Simulation summary

Within TASK, V_O + N near the interface of a-La2O3 on a-SiO2 (0.5 Å into the amorphous La2O3 from interface 1) (remark: one site in one model; shallow levels aren't counted; includes a wider rearrangement of the stack) is found to have a stable charge state at the a-La2O3 VBM of 2 e and a thermodynamically stable charge state for EF at the a-La2O3 CBM of -1 e.